Simulation summary

hybrid DFT (HSE06) predicts that ZnBeS2 (Pmn21) has a lattice constant a of 3.615 Å, a lattice constant b of 7.291 Å, a lattice constant c of 5.132 Å, a density of 3.401 g/cm³, a mean distance to the nearest neighbour of 2.153 Å and a shortest distance between two atoms of 2.091 Å.
hybrid DFT (HSE06) gives Al2SrBa2As4 (C2/m) a lattice constant a of 16.40 Å, a lattice constant b of 4.187 Å, a lattice constant c of 7.955 Å, a density of 4.665 g/cm³, a mean distance to the nearest neighbour of 2.715 Å and a β of the conventional cell of 111.1 °.
DFT (r2SCAN) gives Cd4Mg2Se3Te3 (Cm) a lattice constant a of 16.49 Å, a lattice constant b of 4.459 Å and a lattice constant c of 10.59 Å.
DFT (r2SCAN) gives Hf substituting for W in scheelite SrWO4 (I41/a) (12.5% Hf) a lattice constant a of 5.453 Å, a lattice constant c of 11.91 Å, a mean distance from the doped site to its 4 nearest neighbours of 1.961 Å and a change in volume per atom of 0.574 %.
DFT (r2SCAN) gives AuIrHf4 (P4/mmm) a lattice constant a of 3.240 Å and a lattice constant c of 11.16 Å.
DFT-PBEsol gives substitutional Li on the Zn site (Li_Zn) in ordered Mg0.5Zn0.5O (I-42d) (12.5% Li doping, +0.75% biaxial strain in the (001) plane) a lattice constant a of 4.576 Å, a lattice constant c of 9.026 Å, a mean distance from the doped site to its 4 nearest neighbours of 1.991 Å and a change in volume per atom of -0.496 %.
DFT (r2SCAN) gives Ge substituting for Co in B2 CoAl (Pm-3m) (1 in 16) a lattice constant a of 2.852 Å, a mean distance from the doped site to its 8 nearest neighbours of 2.580 Å and a change in volume per atom of 3.301 %.
r²SCAN+rVV10 predicts that substitutional Ce on the W site (Ce_W) in 2H-tungsten ditelluride (1 out of 8) has a lattice constant a of 3.604 Å, a lattice constant c of 14.20 Å, a mean distance from the doped site to its 6 nearest neighbours of 2.945 Å and a change in volume per atom of 3.582 %.
DFT (r2SCAN) gives Zn substituting for Al (6-fold site) in a sheet of Al2S3 (1 in 8) a lattice constant a of 3.579 Å, a lattice constant b of 5.889 Å, a height between the outermost atoms of 7.219 Å, a mean distance from the doped site to its 6 nearest neighbours of 2.580 Å and a change in area per atom of -0.215 %.
DFT (r2SCAN) predicts that In5GaAs3Sb3 (Cm) has a lattice constant a of 16.43 Å, a lattice constant b of 4.424 Å and a lattice constant c of 10.55 Å.
DFT (r2SCAN) gives In7CuLa2 (P4mm) a lattice constant a of 4.685 Å and a lattice constant c of 11.76 Å.
DFT (r2SCAN) gives substitutional Na on the Ba site (Na_Ba) (site 3 of 3) in hexagonal perovskite Nb4Ba5O15 (1 out of 5) a lattice constant a of 5.799 Å, a lattice constant c of 11.85 Å, a mean distance from the doped site to its 12 nearest neighbours of 3.013 Å and a change in volume per atom of -0.124 %.
DFT (r2SCAN) gives substitutional Ru on the Ga site (Ru_Ga) in gallium antimonide (1 out of 16) a lattice constant a of 6.124 Å, a mean distance from the doped site to its 4 nearest neighbours of 2.552 Å and a change in volume per atom of -0.492 %.
DFT (r2SCAN) predicts that substitutional Ge on the Al site (Ge_Al) in silver aluminum selenide (P-4m2) (1 out of 8) has a lattice constant a of 3.968 Å, a lattice constant c of 6.324 Å, a mean distance from the doped site to its 4 nearest neighbours of 2.560 Å and a change in volume per atom of 1.222 %.
DFT-PBEsol gives substitutional Pb on the Ga site (Pb_Ga) in GaRhU (P-62m) (16.7% Pb doping) a lattice constant a of 6.838 Å, a lattice constant c of 4.055 Å, a mean distance from the doped site to its 12 nearest neighbours of 3.025 Å and a change in volume per atom of 3.378 %.
DFT (r2SCAN) gives Zr substituting for Ta (next to 3 Nb and 5 W) in Ta3NbW8 (P3m1) (1 in 12) a lattice constant a of 4.540 Å, a lattice constant c of 11.10 Å, a mean distance from the doped site to its 8 nearest neighbours of 2.808 Å and a change in volume per atom of 0.313 %.
DFT (r2SCAN) predicts that ordered In0.5Al0.5P (Aem2) has a lattice constant a of 8.054 Å, a lattice constant b of 8.036 Å and a lattice constant c of 11.34 Å.
DFT (r2SCAN) predicts that substitutional Pd on the Ni site (Pd_Ni) in CuNi4Zr (F-43m) (1 out of 16) has a lattice constant a of 6.708 Å, a mean distance from the doped site to its 6 nearest neighbours of 2.445 Å and a change in volume per atom of 1.971 %.
DFT (r2SCAN) predicts that In substituting for Pb (site 3 of 3) in Pb3SSeTe (Imm2) (16.7% In) has a lattice constant a of 4.360 Å, a lattice constant b of 6.280 Å, a lattice constant c of 13.03 Å, a mean distance from the doped site to its 6 nearest neighbours of 3.055 Å and a change in volume per atom of -1.945 %.
DFT (r2SCAN) gives Mo substituting for Pb in rock-salt PbTe (Fm-3m) (1 in 16) a lattice constant a of 6.495 Å, a mean distance from the doped site to its 6 nearest neighbours of 2.995 Å and a change in volume per atom of -1.870 %.
r²SCAN+D3(BJ) predicts that Ga3In5Se6S2 (P3m1) has a lattice constant a of 3.878 Å and a lattice constant c of 33.04 Å.
hybrid DFT (HSE06) gives CdCa2O3 (Immm) a lattice constant a of 3.377 Å, a lattice constant b of 4.769 Å, a lattice constant c of 10.05 Å, a density of 4.936 g/cm³, a mean distance to the nearest neighbour of 2.375 Å and a shortest distance between two atoms of 2.366 Å.
DFT-PBEsol gives substitutional Mn on the Fe site (Mn_Fe) in Al9Fe2Ba (P6/mmm) (25% Mn doping) a lattice constant a of 7.976 Å, a lattice constant c of 3.888 Å, a mean distance from the doped site to its 9 nearest neighbours of 2.470 Å and a change in volume per atom of 0.726 %.
DFT (r2SCAN) gives substitutional Ag on the Cu site (Ag_Cu) (site 3 of 3) in Cu5Si2S7 (P1) (1 out of 10) a lattice constant a of 5.315 Å, a lattice constant b of 6.391 Å, a lattice constant c of 8.163 Å, a mean distance from the doped site to its 4 nearest neighbours of 2.482 Å and a change in volume per atom of 2.191 %.